First-principles data

LAK on r2SCAN geometries gives an O atom (neighbours Zn at 1.94 Å (which has 4 O), Zn at 2.00 Å (5 O), Zn at 2.03 Å (5 O), In at 2.29 Å (6 O); 3.51 Å from the defect) at an O vacancy holding one H (charge -1; as H on metal; the missing O was bonded to 1 In, 1 Ga and 1 Zn; nearest metals Ga at 1.8 Å, Zn at 2.1 Å, In at 2.6 Å, Zn at 2.7 Å and Zn at 3.3 Å) in amorphous InGaZnO$_4$ (a-InGaZnO$_4$) (remark: such values missed their lab check; a learned potential made the glass; it may ionize in a larger cell; metals trap two of the electrons, and in HSE06 such forms are almost never as stable as charge +1; includes a lasting rearrangement of the glass) a ¹⁷O C_Q of 2.83 MHz and an asymmetry η$_Q$ of the quadrupole coupling tensor of 0.11.